First-principles data

When gaseous TaF4(NiPr2)⁻ (doublet, anion of: (diisopropylamido)tetrafluorotantalum) is calculated with ωB97X-D3(BJ), the center-to-ligand d_min(Ta–F) is 1.928 Å, the largest Ta–F separation between centre and ligand is 2.006 Å, the Ta–N interatomic distance is 2.004 Å, the smallest F–Ta–F bond angle is 87 degrees, the widest F–Ta–F angle is 169 degrees and the minimum bond angle θ(F–Ta–N) is 89 degrees.